Calculated properties

compound	space group	case	method	remark	ω_max(Γ) [cm^-1]
Zr4CN3	Amm2, #38	-	SevenNet-l3i5 (machine-learned potential)	without LO-TO splitting	666
Hf3SiC	Pm-3m, #221	-	r2SCAN meta-GGA	without LO-TO splitting	592
Nb2Hf2GeSi	P4mm	on the lattice of Nb2Ti2GeSi	MACE-MPA-0 (machine-learned potential)	without LO-TO splitting	432
W8Hg	I4/mmm	-	DFT (PBEsol)	without LO-TO splitting	213
CdAsO2Cl	P2_1/m, #11	at the lattice parameters of CdSbO2Cl	r2SCAN+D4	without LO-TO splitting	639
NaRa2O6I	Fm-3m, #225	-	r2SCAN+D3(BJ)	without LO-TO splitting	702
Ba2LaRuO6	R-3	-	DFT (PBEsol)	not the ground state; without LO-TO splitting	730
Sr2Se3	I4_1md, #109	-	HSE06 hybrid DFT	without LO-TO splitting	275
B27 TiSi	-	(100) in-plane biaxial strain of +1.6%, no out-of-plane cell relaxation	r2SCAN meta-GGA	without LO-TO splitting	438
Ca3LaFe4C4	I4mm	-1.5% biaxial strain in the (100) plane	r2SCAN meta-GGA	without LO-TO splitting	642
Sr2Ag3In	Cm, #8	1 GPa	DFT (PBEsol)	without LO-TO splitting	149
ordered Ta0.5Nb0.5Cr2	F-43m, #216	at the lattice parameters of HfNbCr4	DFT (PBEsol)	without LO-TO splitting	394
SrMgCu2	R-3m	-	DFT (PBEsol)	without LO-TO splitting	305
MnCo4Ga3	R-3m, #166	under biaxial strain of -1.2% in the (0001) plane	SevenNet-0 (machine-learned potential)	without LO-TO splitting	228
ZrSi5C6	R3	on the lattice of TiSi5C6	DFT (PBEsol)	without LO-TO splitting	931
Sc4SnN2S	P-6m2, #187	-	DFT (PBEsol)	without LO-TO splitting	471
BaSrCu3O5	Amm2, #38	under biaxial strain of -1% in the (001) plane	MACE-MPA-0 (machine-learned potential)	without LO-TO splitting	542
ScGa2Al3	P-4m2, #115	-	DFT (PBEsol)	without LO-TO splitting	326
ordered Rb0.5K0.5Cl	Fm-3m, #225	-	HSE06 hybrid DFT	without LO-TO splitting	127
Hf2Cr3Mn	R-3m, #166	-	r2SCAN meta-GGA	without LO-TO splitting	353
AuGaSe2	I-42d, #122	at the lattice parameters of AgGaSe2	DFT (PBEsol)	without LO-TO splitting	230
TiRu2P2	I4/mmm, #139	-	DFT (PBEsol)	without LO-TO splitting	575
LaMnSbO6	P312	-	r2SCAN meta-GGA	without LO-TO splitting	692
CoGaGe	F-43m, #216	-	HISS	without LO-TO splitting	242
Cd2LaS3	P-3m1, #164	-	r2SCAN meta-GGA	without LO-TO splitting	261
Cu2CdSiSe4	Pmn2_1, #31	uniaxial strain ∥ [100]: -1%	r2SCAN meta-GGA	without LO-TO splitting	414
stannite Cu2ZnGeS4	I-42m, #121	under biaxial strain of -1.5% in the (001) plane	r2SCAN meta-GGA	without LO-TO splitting	381
AlPd3	Pm-3m, #221	-	vdW-DF-cx	without LO-TO splitting	241
AgHg2TlTe4	I-42m	-	r2SCAN meta-GGA	without LO-TO splitting	139
Ge5C	P-6m2, #187	-	r2SCAN meta-GGA	without LO-TO splitting	624
CrB-type VB	-	-	DFT (PBEsol)	without LO-TO splitting	798
ordered Ca0.8Ba0.2Te	I4/mmm, #139	at the lattice parameters of Ca4PbTe5	r2SCAN meta-GGA	without LO-TO splitting	203